Simulation summary

| Formula | Symmetry | System | Method | a-axis length [angstrom] | Cell parameter along the b axis [angstrom] | Unit-cell parameter c [angstrom] | ρ_calc [g/cm³] | Average distance from each atom to its closest neighbor [angstrom] | Distance from zinc to the closest atom in its first coordination shell [angstrom] |
|---|---|---|---|---|---|---|---|---|---|
| CaZnO2 | Pmmn, #59 | under biaxial strain of +1.2% in the (001) plane | DFT (PBEsol) | 3.211 | 4.706 | 6.233 | 4.847 | 2.174 | 2.106 |